PBEsol run on Ga2Al2SnO8 (C2/m), -1% biaxial strain in the (001) plane finished: average electron effective mass = 0.33 m_0
HSE06 run on Ge2V2Te5 (P-3m1) finished: maximum atom-resolved spin moment = 2.125 μ_B